amorphous Si3N4 with 4.3 NH2 and 4.3 NH per nm², Mo(CO)6 adsorbed on a full inhibitor layer of HCOOH (bound by HCOOH + NH2* → CHO2* + NH3; 4.3 per nm²), 1.16 nm² cell; HSE06-D3(BJ)//r2SCAN+rVV10 (remark: not checked against measurements; one patch of a glass that a learned potential made; the slab has a lower form); molecular adsorption energy (negative if bound): -0.63 eV
bare (110) face of tungsten, HfCl4 adsorbed on a full inhibitor layer of trimethoxy(propyl)silane (bound by Si(nPr)(OMe)3 → SiC5H13O2* + CH2O* + ½ H2; 2.0 per nm²), less one molecule per cell,, 1.48 nm² supercell; r2SCAN+rVV10 (remark: not checked against measurements; the reference layer relaxed to a lower form); molecular adsorption energy (negative if bound): -2.69 eV
amorphous Al2O3 surface bearing 7.2 OH groups per nm², trichloro(propyl)silane adsorbed, 1.11 nm² supercell; HSE06-D3(BJ)//r2SCAN+rVV10 (remark: not checked against measurements; includes a surface proton's move; one patch of a glass that a learned potential made; the slab has a lower form); molecular adsorption energy (negative if bound): -1.08 eV
amorphous SiO2 with 4.1 OH per nm², pinacolborane adsorbed, 1.45 nm² cell; optB88-vdW//r2SCAN+rVV10 (remark: not checked against measurements; one patch of a glass that a learned potential made; the slab has a lower form); molecular adsorption energy (negative if bound): -1.21 eV
AlN(0001) with 0.75 ML NH2 and 0.25 ML NH3 on the surface Al atoms, after the reaction N-H* + MoO2Cl2 → N-MoO2Cl* + HCl, H2 adsorbed, 1.00 nm² supercell; HSE06-D3(BJ)//r2SCAN+rVV10 (remark: not checked against measurements; the polar slab has an unscreened field; the precursor's own reaction is doubtful; the reference surface relaxed to a lower form); molecular adsorption energy (negative if bound): -0.11 eV
amorphous HfO2 surface bearing 6.7 OH groups per nm², C6H6 adsorbed, 1.19 nm² supercell; rev-vdW-DF2//r2SCAN+rVV10 (remark: not checked against measurements; one patch of a glass that a learned potential made); molecular adsorption energy (negative if bound): -0.59 eV
hydroxylated m-ZrO2(-111) slab carrying 4.5 bridging OH per nm², tetrakis(dimethylamido)hafnium adsorbed on a full inhibitor layer of acetic acid (bound by AcOH + OH* → C2H3O2* + H2O; 4.5 per nm²), less one molecule per cell,, 1.33 nm² supercell; HSE06-D3(BJ)//r2SCAN+rVV10 (remark: not checked against measurements); molecular adsorption energy (negative if bound): -1.08 eV
bare TiN(100), trimethylindium adsorbed, 1.16 nm² cell; rev-vdW-DF2//r2SCAN+rVV10 (remark: not checked against measurements); molecular adsorption energy (negative if bound): -1.13 eV
bare (0001) face of ruthenium, (cyclopentadienyl)trimethoxohafnium adsorbed on a full inhibitor layer of acetylacetone (enol) (bound by Hacac → C5H7O2* + ½ H2; 2.5 per nm²), less one molecule per cell,, 1.57 nm² supercell; rev-vdW-DF2//r2SCAN+rVV10 (remark: not checked against measurements); molecular adsorption energy (negative if bound): -0.79 eV
bare (110) face of molybdenum, butylamine adsorbed, 1.12 nm² supercell; r2SCAN+rVV10; molecular adsorption energy (negative if bound): -1.66 eV
bare (111) face of copper, bis(cyclopentadienyl)dimethylhafnium adsorbed, 0.88 nm² supercell; optB88-vdW//r2SCAN+rVV10 (remark: not checked against measurements); molecular adsorption energy (negative if bound): -0.87 eV
model native oxide of W: a-WO3, 4.1 OH nm⁻², tricarbonyl(trimethylenemethane)ruthenium adsorbed on a full inhibitor layer of butylphosphonic acid (bound by BuPO3H2 + OH* → PC4H10O3* + H2O; 1.4 per nm²), 1.46 nm² supercell; r2SCAN+rVV10 (remark: not checked against measurements; one patch of a glass that a learned potential made); molecular adsorption energy (negative if bound): -0.74 eV
H-terminated Si(100)-(2×1), one H per surface dimer atom, TiBr4 adsorbed, 1.18 nm² supercell; optB88-vdW//r2SCAN+rVV10 (remark: not checked against measurements); molecular adsorption energy (negative if bound): -0.53 eV
amorphous MoO3 with 4.1 × 10¹⁴ OH/cm² (model of Mo native oxide), HfCl4 adsorbed on a full inhibitor layer of (dimethylamino)trimethylsilane (bound by SiMe3(NMe2) + H* → SiC3H9* + C2H7N; 2.7 per nm²), less one molecule per cell,, 1.46 nm² supercell; rev-vdW-DF2//r2SCAN+rVV10 (remark: not checked against measurements; one patch of a glass that a learned potential made); molecular adsorption energy (negative if bound): -0.97 eV
bare (001) face of TiSi2 in the C54 structure (Strukturbericht notation), tricarbonyl(trimethylenemethane)ruthenium adsorbed on a full inhibitor layer of acetylacetone (enol) (bound by Hacac → C5H7O2* + H*; 2.6 per nm²), 1.57 nm² supercell; rev-vdW-DF2//r2SCAN+rVV10 (remark: not checked against measurements; the slab has a lower form); molecular adsorption energy (negative if bound): -0.42 eV